First-principles data

Sn2PbMgTe4 (P2/m) (biaxially strained by +3% in the (001) plane) was studied in SCAN, where its E(ε) − E(0) equals 11.02 meV/atom and its mean biaxial stress (tension positive) equals 1.841 GPa.
CuLu2La (P4mm) was studied in DFT-LDA, where its C13 equals 44.41 GPa, its C33 equals 72.08 GPa, its C44 equals 30.43 GPa, its Poisson's ratio (Hill) equals 0.302, its longitudinal sound speed in the polycrystalline material equals 3.047 km/s and its v_t (polycrystal) equals 1.622 km/s.
Within optB88-vdW, K2S2O5 (P21/m) (biaxially strained by -2.25% in the (001) plane, cell otherwise fixed) is found to have a computed direct band gap of 3.632 eV.
Ir7Nb (Fm-3m) was studied in GGA-PBEsol, where its V/N equals 14 Å³ per atom.
SrPb4Se5 (Immm) was studied in GGA-PBEsol, where its bulk elastic modulus equals 52 GPa.
Within r2SCAN+rVV10, Ti2HfTe6 (P-31m) (biaxially strained by -2% in the (0001) plane) is found to have a density of states N(E) averaged over approximately E_F ± 0.2 eV of 0.403 states/eV per atom and a mean biaxial stress (tension positive) of -1.860 GPa.
Within RPA@r2SCAN, Y2AsTe (R-3m) is found to have an E_f of -1.7 eV per atom.
MnCuYGe2 (I-4m2) (-1.5% uniaxial strain parallel to [110]) was studied in HISS, where its density of states N(E) averaged over approximately E_F ± 0.2 eV equals 0.302 states/eV per atom, its DOS spin polarization near E_F equals -49.16 %, its maximum local spin moment equals 4.206 μ_B, its E(ε) − E(0) equals 1.664 meV/atom and its tension-positive uniaxial stress equals -2.085 GPa.
SnZnCuAgTe4 (I-4) was studied in HISS, where its computed energy band gap equals 0.7 eV.
lead metastannate (PbSnO3) (C2/m) was studied in GGA-PBEsol, where its minimum optical phonon frequency ω_min at the Γ point (imaginary modes negative) equals 39.27 1/cm.
Within PBEsol on HSE06 bands + SOC, gamma-phosphorus(V) nitride (Imm2) (-3% uniaxial strain parallel to [100]) (remark: doubtful) is found to have a direction-averaged μ_e at 300 K of 38.41 cm2/V·s, a longitudinal electron mobility (parallel to stress, 300 K) of 52.68 cm2/V·s, a mean electron mobility transverse to the applied stress at 300 K of 31.28 cm2/V·s, a μ_p at 300 K (isotropic average) of 37.52 cm2/V·s and an average μ_h normal to the stress axis at 300 K of 45.97 cm2/V·s.
Ga7P3As3Sb (R3m) (+1.2% uniaxial strain parallel to [0001]) was studied in HSE, where its computed direct band gap equals 0.508 eV.